Computed values

RPBE//rev-vdW-DF2 run on the reaction SiCl* → Cl* + Si* on Mo(321) (remark: the saddle is mainly another motion than the bond's breaking) finished: activation barrier from the adsorbed reactant = 0.03 eV
RPBE//rev-vdW-DF2 run on loss of the cyclic C(CH2)CHCHCHCH ligand from adsorbed Ru(cyclo-C(CH2)CHCHCHCH) to the Ru(0001) surface, leaving Ru* (remark: DFT didn't follow the whole path) finished: activation barrier from the adsorbed reactant = 0.91 eV